Simulation summary

Calculations on Cu substituting for Al at the coincidence interface of Al-terminated θ-CuAl2(001) with N-terminated WC-type TaN(0001) (one antisite atom per 1.08 nm², matched at 3:15 surface cells, rotated by 15°, TaN strained by 0.1% and -3.7%) with DFT-PBEsol (remark: the same calculation in r2SCAN missed its lab check; an idealized interface, with no sites tried inside the TaN; the fracture surfaces are metastable; the conductor would break within itself first) yield a work-of-separation change per antisite atom, Rice–Wang, CuAl$_{2}$ fracture surface (embrittling if negative) of -0.66 eV.
With LC-ωPBE-D3(BJ)/SMD//B3LYP-D4 with no outer waters and a literature proton hydration energy, we obtain for the aqueous deprotonation with ligand loss [Co(C$_{2}$H$_{6}$O$_{7}$P$_{2}$)(H$_{2}$O)$_{4}$]⁺ → [Co(C$_{2}$H$_{5}$O$_{7}$P$_{2}$)(H$_{2}$O)$_{3}$] + H$_{2}$O + H⁺ (ligand, in any protonation state: 1-hydroxyethane-1,1-diphosphonate) (remark: the same calculation in ωB97M-V/SMD missed its lab check; the method's mean absolute error on like measurements is 4.1 log units; a ligand is largely a radical, so the oxidation state is only formal) an acid dissociation constant (pKa) at 25 °C of -2.2.